crystal  space group  case  theory  remark  result
hexagonal Ti3SiC2  No. 194  one H atom captured by the C monovacancy, H next to 6 Ti  r²SCAN  -  H Bader charge -0.80 e; V_Bader(H) 7.3 Å³
hexagonal Ta5N6  No. 193  diffusion of interstitial hydrogen, at the highest saddle for diffusion in three dimensions, H next to 1 N  r²SCAN  the real crystal is probably full of vacancies, unlike this ideal one  H Bader charge 0.22 e; V_Bader(H) 1.7 Å³
hexagonal SiC  No. 186  interstitial H atom at the (4,4) 4SSF on (0001), 4H polytype, Zhdanov numbers counted towards the Si face, charge +1  r2SCAN (VASP)  a relaxation didn't converge  q_Bader(H) at the lowest-energy site near the fault centre 0.0 e; shortest H-C bond length on the energetically lowest site close to the fault's centre 1.114 Å